{"formula": "freestanding ZrO2 membrane with (001) faces and 6 cation layers, derived from the polar oIII polymorph (Pca2_1)", "case": "c as the polar axis, (1×2) cell, adsorbates: 2 OH⁻ (positive face) and 2 H⁺ (negative face), defects per 53 Å² cell: 1 Ca_Zr and 1 V_O, dopant site: outermost cation layer at the positive polar face", "xc": "r²SCAN+rVV10", "remark": "this method missed its lab check; the doped film is only metastable; includes a rearrangement of a face with the dopants in the middle", "segregation energy of Ca from the film's middle, negative if favorable [eV per Ca]": -0.482}